Computed values

Crystal	Symmetry	Functional	Result
sodium cadmium oxide (Na4CdO3)	P-1, No. 2	HSE	theoretical Eg (direct) 2.63 eV; theoretical Eg^SOC 2.63 eV
zinc iron scandium oxide (Zn2FeScO5)	P6_3/mmc, No. 194	r2SCAN+U	energy gain ΔE of the spin-spiral (SS) state vs. the lowest collinear state 14.9 meV per magnetic atom; spin-spiral rotation angle per unit length 735 ° per nm; spin-spiral period 5 Å; deviation from collinearity of the nearest mutually rotated spins in the spin spiral 60 degrees
silicon pyrophosphate (SiP2O7)	P2_1, No. 4	r²SCAN	elastic shear modulus 69 GPa; modulus of elasticity 171 GPa
Na4WSe4S	P4/nmm	r²SCAN	formation energy -0.83 eV/atom